Simulation summary

HSE06 at r2SCAN's lattice run on HfSiO4 (I41/amd), N on O's site next to P on Si's site, charge +1, Cs symmetry finished: average distance between the defect P atom and 3 neighboring O atoms = 1.535 angstrom, N-P bond distance at the defect site = 1.633 angstrom